Li$_3$PSeS$_3$ (Cm) / PBE+D3(BJ) (remark: doubtful: it includes the strain energy of another functional's geometry) / ΔE$_{mix}$ vs. I$\bar{4}$2m Li$_3$PS$_4$ and I$\bar{4}$2m Li$_3$PSe$_4$: 2.110 meV/atom
Li$_3$PSe$_2$S$_2$ (Fmm2) / DFT-HSE06 (remark: doubtful: it includes the strain energy of another functional's geometry) / ΔE$_{mix}$ vs. I$\bar{4}$2m Li$_3$PS$_4$ and I$\bar{4}$2m Li$_3$PSe$_4$: 5.662 meV/atom